Relaxed structures from a DFT study of these cases:
- an O vacancy with added NH near the interface of SiO2 on Si(001) (model 2)
- an O vacancy near the interface of SiO2 on Si(001) (model 2)

They can include metastable forms and reference structures, such as a clean host or a free molecule. Learned potentials proposed many of the starting structures, and made any amorphous part.

A periodic cell (H7NO83Si167), relaxed in r2SCAN:
258
Lattice="12.1738 0 0 0 12.1738 0 0.0833 -0.0539 29.9199" pbc="T T T"
H 12.107 8.168 0.054
Si 9.06 6.957 0.229
Si 7.019 10.748 0.534
Si 4.097 5.242 0.66
O 7.836 7.935 0.672
Si 0.925 0.405 0.815
O 8.591 5.577 0.936
H 3.52 1.227 1.1
Si 10.055 3.008 1.092
O 3.841 6.791 1.053
Si 11.156 7.755 1.101
O 2.032 11.417 1.142
Si 4.904 1.758 1.212
Si 0.018 4.098 1.216
Si 10.898 11.642 1.255
Si 7.299 8.846 1.945
O 2.968 9.092 1.883
Si 6.134 0.05 2.208
Si 8.722 4.585 2.233
Si 1.121 2.331 2.295
Si 4.722 3.753 2.366
Si 3.524 7.642 2.411
Si 9.908 1.147 2.479
Si 12.043 6.063 2.467
Si 10.981 9.656 2.466
Si 2.499 10.558 2.454
Si 6.724 4.265 3.531
Si 5.571 7.994 3.503
Si 7.916 0.655 3.632
Si 9.018 9.185 3.621
Si 4.34 11.49 3.611
Si 2.944 2.998 3.677
Si 1.783 6.669 3.706
Si 10.26 5.45 3.822
Si 0.623 10.218 3.829
Si 11.634 1.806 3.873
Si 6.113 6.118 4.892
Si 3.662 1.155 4.973
Si 7.291 2.47 4.988
Si 2.376 4.829 5.05
Si 9.622 7.342 5.042
Si 4.921 9.706 5.013
Si 8.475 10.988 5.017
Si 0.033 12.1 5.129
Si 10.956 3.646 5.158
Si 1.205 8.422 5.167
Si 5.47 1.819 6.348
Si 4.275 5.469 6.306
Si 1.879 0.554 6.417
Si 9.094 3.024 6.424
Si 7.838 6.694 6.401
Si 11.483 7.877 6.43
Si 3.086 9.084 6.402
Si 6.687 10.35 6.402
Si 10.319 11.531 6.402
Si 0.601 4.26 6.485
Si 6.077 0 7.737
Si 4.864 3.648 7.714
Si 3.661 7.26 7.743
Si 9.719 1.183 7.761
Si 1.232 2.388 7.77
Si 8.481 4.862 7.762
Si 12.123 6.078 7.815
Si 7.259 8.519 7.765
Si 10.918 9.717 7.778
Si 2.465 10.909 7.773
Si 7.901 0.571 9.11
Si 11.565 1.765 9.116
Si 3.049 3.025 9.114
Si 6.669 4.237 9.123
Si 1.814 6.701 9.118
Si 5.445 7.904 9.13
Si 9.088 9.106 9.121
Si 0.602 10.319 9.111
Si 4.274 11.559 9.119
Si 10.299 5.448 9.152
Si 3.648 1.189 10.49
Si 7.268 2.376 10.464
Si 10.922 3.585 10.461
Si 2.421 4.86 10.455
Si 6.077 6.085 10.474
Si 9.703 7.302 10.487
Si 1.204 8.521 10.503
Si 4.85 9.742 10.489
Si 8.505 10.93 10.488
Si 12.174 12.119 10.507
Si 9.096 2.945 11.812
Si 0.579 4.234 11.785
Si 4.251 5.468 11.815
Si 11.522 7.923 11.848
Si 6.675 10.351 11.841
Si 1.839 0.548 11.87
Si 5.464 1.776 11.866
Si 7.888 6.714 11.85
Si 3.022 9.17 11.863
Si 10.341 11.486 11.866
Si 1.227 2.423 13.133
Si 8.475 4.808 13.091
Si 12.097 6.054 13.125
Si 3.662 7.32 13.14
Si 9.688 1.117 13.206
Si 4.88 3.641 13.173
Si 7.327 8.583 13.22
Si 10.955 9.703 13.318
Si 2.407 10.926 13.345
Si 6.011 12.109 13.261
Si 11.577 1.772 14.442
Si 1.773 6.721 14.375
Si 3.058 3.019 14.494
Si 6.716 4.247 14.528
Si 10.246 5.41 14.461
Si 5.491 7.941 14.51
Si 7.848 0.497 14.595
Si 9.113 9.144 14.703
Si 4.243 11.481 14.746
Si 0.573 10.325 14.761
Si 2.514 4.962 15.682
Si 7.374 2.42 15.85
Si 10.946 3.578 15.763
Si 6.324 6.182 15.814
Si 9.375 7.091 15.873
Si 12.122 0.12 16.01
Si 3.639 1.262 15.956
Si 1.126 8.328 15.971
Si 4.83 9.549 16.116
Si 8.464 10.962 16.155
O 7.84 6.633 16.435
Si 0.582 4.458 16.938
Si 4.189 6.012 17.024
Si 11.457 7.263 17.135
Si 10.078 0.25 17.247
Si 5.537 1.962 17.193
Si 9.332 2.579 17.174
Si 1.766 0.88 17.335
Si 3.175 8.203 17.288
Si 6.721 9.935 17.54
O 12.098 5.827 17.595
O 5.282 3.309 18.07
H 2.136 11.922 18.223
O 5.992 0.824 18.252
Si 1.419 2.966 18.496
O 11.302 8.045 18.546
O 9.131 3.359 18.628
Si 4.224 4.371 18.683
O 2.949 8.511 18.892
O 2.85 3.568 19.02
Si 5.995 11.582 19.017
O 9.874 10.134 19.181
Si 7.24 8.362 19.343
O 8.795 7.819 19.432
Si 10.46 11.627 19.406
O 6.209 7.093 19.473
Si 10.206 8.613 19.563
O 4.503 11.339 19.615
O 0.427 2.892 19.777
O 12.032 11.646 19.859
O 4.819 4.908 20.086
Si 8.873 3.196 20.224
O 7.035 11.673 20.264
O 7.866 1.958 20.46
Si 2.893 8.312 20.501
Si 5.33 6.337 20.631
H 7.008 9.168 20.564
O 9.619 0.047 20.661
O 2.302 0.018 20.788
O 8.195 4.488 20.925
Si 8.089 0.459 21.017
O 10.274 2.876 20.966
O 4.028 7.248 20.981
O 1.397 7.886 20.951
O 10.927 8.625 21.001
Si 3.623 11.255 20.965
Si 11.859 2.726 21.195
O 3.202 9.721 21.214
Si 0.727 12.08 21.17
Si 12.159 7.88 21.745
O 0.128 1.28 21.767
O 6.259 5.971 21.911
O 11.673 6.345 21.854
O 4.525 11.715 22.216
O 0.117 3.822 22.283
Si 7.337 4.797 22.287
O 0.652 10.947 22.295
H 7.9 0.364 22.466
O 6.673 3.385 22.768
Si 12.031 5.248 22.973
O 0.092 8.609 23.199
N 8.258 5.402 23.593
Si 12.22 10.19 23.568
O 4.976 1.574 23.732
O 1.207 5.749 23.688
H 8.137 6.405 23.685
Si 4.591 0.011 23.756
O 10.714 10.748 23.791
Si 6.133 2.627 24.096
O 10.914 5.235 24.124
O 3.14 11.925 24.427
O 5.701 11.379 24.597
O 9.478 3.179 24.681
Si 9.461 4.802 24.65
O 8.207 10.657 24.765
O 7.307 1.804 24.868
O 5.604 6.372 24.948
O 0.972 10.476 24.873
O 3.256 5.21 25.037
O 6.357 8.87 24.953
Si 9.729 11.104 25.025
O 5.504 3.744 25.07
O 9.677 0.546 25.227
Si 1.67 5.387 25.18
Si 6.728 10.396 25.339
Si 8.824 1.911 25.438
Si 4.769 5.099 25.496
Si 2.394 10.97 25.489
O 1.008 3.955 25.599
Si 6.063 7.6 25.891
O 3.332 9.703 25.866
O 9.285 5.436 26.142
O 1.272 6.608 26.176
O 10.301 10.179 26.221
O 2.926 2.426 26.603
O 7.409 7.213 26.7
O 0.465 1.54 26.807
Si 1.39 2.896 26.772
O 4.886 7.922 26.948
O 2.153 11.729 26.892
O 8.795 2.243 27.018
O 6.661 10.546 26.969
O 4.776 5.173 27.113
H 3.642 2.679 27.197
Si 8.312 6.012 27.297
Si 3.738 8.999 27.277
O 12.018 8.497 27.483
Si 1.091 7.423 27.568
Si 11.125 9.868 27.566
Si 0.906 0.219 27.67
O 7.336 4.806 27.792
O 12.002 11.203 27.85
O 2.43 8.287 27.903
O 5.441 2.925 28.08
O 1.12 3.688 28.14
Si 5.794 4.513 28.163
O 5.501 0.3 28.258
O 4.406 10.064 28.313
Si 5.825 10.873 28.35
O 9.28 0.148 28.485
Si 8.882 1.72 28.529
O 9.159 6.612 28.543
O 0.923 6.277 28.72
O 10 9.78 28.756
Si 5.866 1.677 29.038
O 1.268 0.737 29.165
O 7.46 1.818 29.288
Si 1.305 4.784 29.29
O 9.882 2.641 29.401
O 5.493 5.129 29.618
Si 9.386 11.089 29.575
O 2.881 4.71 29.731

A periodic cell (H7NO83Si167), relaxed in r2SCAN:
258
Lattice="12.1738 0 0 0 12.1738 0 0.0833 -0.0539 29.9199" pbc="T T T"
H 12.123 8.172 0.056
Si 9.066 6.963 0.22
Si 7.032 10.741 0.536
Si 4.111 5.242 0.642
O 7.842 7.925 0.697
Si 0.934 0.402 0.821
O 8.62 5.57 0.916
H 3.515 1.226 1.119
Si 10.061 3.003 1.082
O 3.856 6.788 1.05
Si 11.165 7.757 1.096
O 2.044 11.416 1.146
Si 4.902 1.751 1.204
Si 0.026 4.095 1.21
Si 10.912 11.638 1.264
O 2.984 9.092 1.884
Si 7.309 8.848 1.957
Si 6.145 0.052 2.202
Si 8.737 4.588 2.222
Si 1.131 2.333 2.296
Si 4.736 3.754 2.351
Si 3.538 7.64 2.407
Si 9.92 1.148 2.479
Si 12.054 6.063 2.46
Si 10.996 9.652 2.472
Si 2.514 10.557 2.455
Si 6.736 4.271 3.522
Si 5.581 7.997 3.509
Si 7.926 0.66 3.63
Si 9.032 9.19 3.627
Si 4.355 11.493 3.611
Si 2.959 3.004 3.671
Si 1.794 6.67 3.702
Si 10.272 5.455 3.817
Si 0.638 10.22 3.832
Si 11.645 1.811 3.874
Si 6.127 6.12 4.892
Si 3.677 1.162 4.97
Si 7.306 2.477 4.984
Si 2.392 4.833 5.048
Si 9.637 7.345 5.044
Si 4.934 9.711 5.017
Si 8.49 10.995 5.019
Si 0.048 12.105 5.13
Si 10.97 3.653 5.157
Si 1.222 8.424 5.169
Si 5.486 1.827 6.347
Si 4.29 5.475 6.307
Si 1.895 0.562 6.416
Si 9.109 3.031 6.424
Si 7.854 6.698 6.402
Si 11.499 7.883 6.433
Si 3.101 9.091 6.405
Si 6.703 10.356 6.404
Si 10.334 11.54 6.404
Si 0.617 4.267 6.484
Si 6.095 0.009 7.737
Si 4.881 3.656 7.715
Si 3.679 7.268 7.745
Si 9.737 1.192 7.763
Si 1.249 2.396 7.771
Si 8.498 4.87 7.765
Si 12.141 6.085 7.818
Si 7.278 8.526 7.767
Si 10.936 9.726 7.78
Si 2.481 10.918 7.775
Si 7.919 0.58 9.113
Si 11.583 1.776 9.12
Si 3.067 3.035 9.116
Si 6.686 4.246 9.126
Si 1.831 6.712 9.121
Si 5.463 7.914 9.132
Si 9.107 9.116 9.125
Si 0.619 10.331 9.114
Si 4.292 11.569 9.121
Si 10.317 5.457 9.155
Si 3.667 1.2 10.492
Si 7.287 2.386 10.468
Si 10.942 3.596 10.466
Si 2.44 4.872 10.457
Si 6.098 6.096 10.477
Si 9.726 7.314 10.492
Si 1.224 8.534 10.507
Si 4.869 9.753 10.492
Si 8.524 10.941 10.493
Si 12.192 12.131 10.513
Si 9.116 2.957 11.818
Si 0.6 4.248 11.789
Si 4.271 5.481 11.817
Si 6.694 10.363 11.846
Si 1.86 0.562 11.875
Si 5.483 1.788 11.869
Si 7.909 6.728 11.853
Si 11.544 7.938 11.856
Si 3.042 9.185 11.868
Si 10.36 11.5 11.874
Si 1.249 2.437 13.137
Si 8.5 4.824 13.094
Si 12.124 6.069 13.131
Si 3.686 7.333 13.143
Si 9.707 1.13 13.215
Si 4.9 3.656 13.175
Si 7.35 8.596 13.225
Si 10.977 9.719 13.329
Si 6.03 12.122 13.266
Si 2.429 10.942 13.354
Si 11.601 1.788 14.446
Si 1.801 6.736 14.384
Si 3.08 3.035 14.5
Si 6.737 4.265 14.526
Si 10.271 5.429 14.465
Si 5.515 7.953 14.516
Si 7.863 0.512 14.604
Si 9.133 9.162 14.713
Si 0.597 10.346 14.771
Si 4.265 11.5 14.757
Si 2.54 4.976 15.695
Si 10.977 3.598 15.764
Si 6.353 6.196 15.82
Si 7.389 2.443 15.85
Si 9.401 7.109 15.88
Si 12.146 0.144 16.023
Si 3.661 1.284 15.967
Si 1.152 8.345 15.977
Si 4.855 9.562 16.122
Si 8.483 10.98 16.169
O 7.866 6.649 16.444
Si 0.607 4.479 16.952
Si 4.222 6.022 17.039
Si 11.483 7.285 17.142
Si 5.559 1.986 17.204
Si 9.351 2.611 17.162
Si 10.096 0.278 17.255
Si 3.204 8.216 17.29
Si 1.79 0.911 17.353
O 12.121 5.849 17.605
Si 6.737 9.948 17.56
O 5.299 3.311 18.121
O 6.026 0.827 18.235
H 2.159 11.951 18.238
Si 1.44 2.998 18.521
O 11.339 8.081 18.546
O 9.135 3.425 18.595
Si 4.251 4.388 18.715
O 3.003 8.523 18.901
Si 6.008 11.604 19.031
O 2.865 3.615 19.067
O 9.892 10.159 19.188
O 8.839 7.839 19.436
Si 7.296 8.398 19.374
Si 10.479 11.653 19.412
O 6.284 7.106 19.571
Si 10.246 8.642 19.571
O 4.51 11.393 19.628
O 0.426 2.92 19.781
O 12.05 11.661 19.866
O 4.866 4.936 20.127
Si 8.861 3.25 20.185
O 7.049 11.7 20.275
O 7.884 1.985 20.399
Si 2.899 8.361 20.507
Si 5.311 6.383 20.634
H 7.075 9.209 20.594
O 9.636 0.08 20.66
O 2.307 0.07 20.807
O 10.258 2.95 20.945
O 8.12 4.528 20.874
O 1.418 7.911 20.942
Si 8.106 0.504 21.005
O 4.047 7.299 21.026
O 10.963 8.66 21.006
Si 3.629 11.307 20.978
Si 11.841 2.767 21.196
O 3.207 9.768 21.213
Si 0.728 12.117 21.183
O 0.093 1.31 21.757
O 11.71 6.367 21.849
Si 12.183 7.9 21.754
O 6.212 5.992 22.044
O 4.537 11.74 22.232
O 0.112 3.848 22.284
O 0.669 10.988 22.311
Si 7.481 4.676 22.378
H 7.917 0.444 22.455
O 6.561 3.345 22.636
H 5.988 6.384 22.923
Si 12.038 5.274 22.988
O 0.143 8.633 23.199
Si 0.067 10.21 23.577
N 8.271 5.227 23.655
O 1.247 5.744 23.676
Si 4.613 0.007 23.782
O 5.015 1.558 23.788
O 10.73 10.744 23.796
Si 6.183 2.631 24.048
O 10.947 5.291 24.144
O 3.158 11.93 24.444
O 5.718 11.352 24.604
Si 9.491 4.787 24.658
O 7.433 1.877 24.755
O 9.722 3.156 24.826
O 5.561 6.395 24.813
O 8.23 10.659 24.758
O 6.398 8.854 24.919
O 0.983 10.498 24.887
O 5.556 3.756 25.018
Si 9.753 11.094 25.038
O 3.271 5.173 25.054
Si 1.681 5.369 25.174
O 9.718 0.524 25.27
Si 6.759 10.377 25.333
Si 8.911 1.927 25.445
Si 4.8 5.087 25.454
Si 2.408 10.975 25.503
O 1.016 3.939 25.587
Si 6.087 7.569 25.829
O 3.34 9.699 25.856
O 9.361 5.404 26.186
O 1.292 6.591 26.172
O 10.316 10.15 26.225
O 2.938 2.429 26.598
O 7.389 7.119 26.651
O 0.479 1.528 26.807
Si 1.396 2.888 26.764
O 4.899 7.898 26.874
O 2.175 11.724 26.913
O 8.717 2.192 27.03
O 6.69 10.517 26.964
O 4.897 5.201 27.059
H 3.646 2.663 27.207
Si 8.353 5.979 27.285
Si 3.764 8.973 27.25
O 12.048 8.492 27.487
Si 1.112 7.41 27.561
Si 11.144 9.854 27.57
Si 0.917 0.212 27.676
O 7.406 4.77 27.842
O 2.463 8.258 27.889
O 12.014 11.195 27.85
O 5.462 2.922 28.07
O 1.128 3.682 28.133
O 5.515 0.281 28.245
Si 5.851 4.506 28.151
O 4.442 10.023 28.296
Si 5.848 10.853 28.34
O 9.289 0.134 28.502
Si 8.866 1.7 28.539
O 9.149 6.658 28.533
O 0.934 6.272 28.719
O 10.023 9.769 28.766
Si 5.866 1.663 29.029
O 1.272 0.736 29.172
O 7.455 1.788 29.323
Si 1.314 4.778 29.282
O 9.873 2.632 29.397
O 5.498 5.132 29.591
Si 9.404 11.076 29.584
O 2.892 4.708 29.719

A periodic cell (H7NO83Si167), relaxed in HSE06:
258
Lattice="12.1738 0 0 0 12.1738 0 0.0833 -0.0539 29.9199" pbc="T T T"
H 12.101 8.154 0.076
Si 9.054 6.954 0.258
Si 7.037 10.752 0.554
Si 4.112 5.255 0.684
O 7.836 7.931 0.707
Si 0.938 0.409 0.841
O 8.598 5.578 0.97
Si 10.062 3.014 1.119
O 3.887 6.801 1.091
Si 11.152 7.754 1.127
H 3.534 1.231 1.151
Si 4.921 1.759 1.244
Si 0.021 4.106 1.241
O 2.048 11.431 1.177
Si 10.916 11.644 1.287
O 2.985 9.1 1.91
Si 7.311 8.855 1.971
Si 6.156 0.053 2.229
Si 1.132 2.341 2.31
Si 8.738 4.59 2.265
Si 4.743 3.76 2.383
Si 3.544 7.655 2.437
Si 9.926 1.151 2.503
Si 12.05 6.069 2.493
Si 10.996 9.657 2.492
Si 2.517 10.564 2.478
Si 5.588 8.01 3.53
Si 6.739 4.271 3.555
Si 9.032 9.194 3.641
Si 4.36 11.496 3.628
Si 7.933 0.662 3.652
Si 2.96 3.005 3.687
Si 1.796 6.677 3.72
Si 10.274 5.458 3.848
Si 0.639 10.222 3.848
Si 11.652 1.816 3.889
Si 6.13 6.128 4.907
Si 3.68 1.164 4.981
Si 7.307 2.476 5.004
Si 4.938 9.718 5.035
Si 8.492 10.996 5.034
Si 2.392 4.835 5.059
Si 9.635 7.353 5.059
Si 0.049 12.107 5.14
Si 10.973 3.653 5.174
Si 1.222 8.428 5.183
Si 4.29 5.477 6.313
Si 1.896 0.562 6.422
Si 5.485 1.827 6.358
Si 9.111 3.03 6.435
Si 7.854 6.702 6.414
Si 11.498 7.885 6.441
Si 3.102 9.093 6.414
Si 6.705 10.36 6.416
Si 10.336 11.539 6.412
Si 0.619 4.269 6.495
Si 6.093 0.011 7.744
Si 4.88 3.657 7.719
Si 3.678 7.267 7.748
Si 9.737 1.19 7.767
Si 1.251 2.395 7.774
Si 8.498 4.87 7.768
Si 12.14 6.086 7.822
Si 7.275 8.528 7.773
Si 10.935 9.725 7.785
Si 2.481 10.918 7.778
Si 7.919 0.579 9.111
Si 11.584 1.773 9.116
Si 3.067 3.034 9.116
Si 6.685 4.245 9.125
Si 1.831 6.711 9.12
Si 5.461 7.912 9.132
Si 9.105 9.115 9.124
Si 0.619 10.329 9.113
Si 4.29 11.568 9.12
Si 10.315 5.456 9.154
Si 3.665 1.198 10.489
Si 7.285 2.383 10.46
Si 10.94 3.593 10.457
Si 2.438 4.87 10.452
Si 6.094 6.094 10.472
Si 9.72 7.311 10.486
Si 1.221 8.531 10.501
Si 4.865 9.752 10.485
Si 8.522 10.94 10.485
Si 12.191 12.128 10.505
Si 9.114 2.951 11.803
Si 0.597 4.244 11.776
Si 4.269 5.477 11.809
Si 7.904 6.723 11.845
Si 11.539 7.933 11.843
Si 6.69 10.362 11.832
Si 1.856 0.557 11.864
Si 5.482 1.783 11.86
Si 3.039 9.181 11.857
Si 10.359 11.494 11.86
Si 1.243 2.433 13.12
Si 8.493 4.813 13.076
Si 12.114 6.062 13.113
Si 3.68 7.33 13.128
Si 9.704 1.124 13.194
Si 4.9 3.65 13.16
Si 7.343 8.596 13.206
Si 10.974 9.714 13.31
Si 2.424 10.936 13.336
Si 6.026 12.117 13.253
Si 11.593 1.78 14.424
Si 10.264 5.412 14.443
Si 1.789 6.734 14.357
Si 3.076 3.029 14.474
Si 6.737 4.252 14.512
Si 5.509 7.955 14.494
Si 7.867 0.502 14.58
Si 9.127 9.157 14.685
Si 0.593 10.336 14.75
Si 4.258 11.49 14.736
Si 10.963 3.582 15.746
Si 2.534 4.974 15.655
Si 7.392 2.423 15.832
Si 6.349 6.194 15.785
Si 9.392 7.1 15.841
Si 3.653 1.276 15.936
Si 12.144 0.134 15.99
Si 1.143 8.336 15.955
Si 4.847 9.558 16.102
Si 8.48 10.971 16.139
O 7.861 6.645 16.404
Si 0.602 4.47 16.907
Si 4.214 6.027 16.984
Si 11.469 7.269 17.106
Si 10.099 0.259 17.219
Si 5.55 1.975 17.171
Si 9.348 2.583 17.154
Si 1.781 0.909 17.318
Si 3.192 8.207 17.266
Si 6.734 9.958 17.525
O 12.107 5.833 17.55
O 5.306 3.335 18.026
O 5.982 0.843 18.242
H 2.153 11.959 18.212
Si 1.446 2.999 18.476
O 11.307 8.027 18.523
O 9.136 3.35 18.61
Si 4.255 4.395 18.647
O 2.961 8.487 18.873
O 2.883 3.595 18.979
Si 6.007 11.604 19.007
O 9.941 10.145 19.143
Si 7.256 8.397 19.336
O 8.809 7.86 19.428
Si 10.497 11.643 19.378
O 6.231 7.127 19.472
Si 10.235 8.623 19.544
O 4.528 11.35 19.623
O 0.476 2.951 19.771
O 12.063 11.691 19.84
O 4.848 4.933 20.047
Si 8.901 3.201 20.209
O 7.059 11.692 20.238
O 7.902 1.965 20.471
Si 2.91 8.305 20.483
H 7.021 9.211 20.55
O 9.643 0.046 20.627
Si 5.356 6.351 20.615
O 2.327 0.021 20.788
O 10.313 2.89 20.925
O 8.227 4.487 20.922
O 1.42 7.879 20.944
Si 8.121 0.459 21
O 4.051 7.253 20.971
O 10.958 8.63 20.977
Si 3.641 11.252 20.964
Si 11.895 2.766 21.176
O 3.211 9.719 21.183
Si 0.75 12.112 21.157
O 0.173 1.324 21.742
Si 12.183 7.897 21.739
O 6.284 5.968 21.889
O 11.686 6.372 21.881
O 4.529 11.687 22.231
O 0.119 3.853 22.282
Si 7.36 4.798 22.276
O 0.638 10.994 22.289
H 7.94 0.339 22.448
O 6.691 3.394 22.763
Si 12.036 5.267 22.991
O 0.118 8.647 23.178
N 8.274 5.406 23.586
Si 12.236 10.221 23.562
O 5.013 1.563 23.709
O 1.207 5.755 23.716
H 8.164 6.41 23.663
Si 4.618 0.005 23.76
O 10.728 10.758 23.813
Si 6.145 2.638 24.086
O 10.916 5.245 24.138
O 3.178 11.941 24.454
O 5.731 11.377 24.598
O 9.489 3.196 24.718
Si 9.464 4.816 24.664
O 8.226 10.648 24.795
O 7.317 1.838 24.88
O 1 10.504 24.855
O 5.481 3.749 25.039
O 5.614 6.375 24.958
O 6.372 8.871 24.978
Si 9.743 11.114 25.043
O 3.256 5.238 25.06
O 9.673 0.556 25.231
Si 1.671 5.401 25.208
Si 6.743 10.396 25.358
Si 8.83 1.924 25.457
Si 4.771 5.104 25.496
Si 2.407 10.991 25.499
O 1.017 3.972 25.638
Si 6.063 7.6 25.908
O 3.329 9.721 25.893
O 9.272 5.461 26.149
O 1.267 6.622 26.198
O 10.324 10.204 26.243
O 2.926 2.429 26.622
O 7.394 7.214 26.736
Si 1.399 2.91 26.804
O 0.467 1.562 26.852
O 4.873 7.921 26.946
O 2.148 11.752 26.895
O 8.804 2.231 27.04
O 6.662 10.558 26.984
O 4.794 5.159 27.11
H 3.646 2.667 27.213
Si 8.306 6.016 27.319
Si 3.74 9.004 27.293
O 12.027 8.514 27.509
Si 1.094 7.435 27.588
Si 11.138 9.885 27.59
Si 0.915 0.232 27.695
O 7.34 4.802 27.807
O 2.434 8.293 27.919
O 12.017 11.215 27.877
O 5.44 2.92 28.105
O 1.153 3.701 28.175
Si 5.799 4.507 28.172
O 5.495 0.294 28.292
O 4.424 10.052 28.334
Si 5.833 10.872 28.37
O 9.3 0.162 28.529
Si 8.886 1.725 28.555
O 9.147 6.608 28.572
O 0.925 6.29 28.738
O 10.014 9.797 28.777
Si 5.865 1.672 29.06
O 1.283 0.733 29.193
O 7.459 1.81 29.3
Si 1.309 4.804 29.319
O 9.868 2.657 29.433
O 5.487 5.129 29.619
Si 9.404 11.098 29.606
O 2.873 4.745 29.789
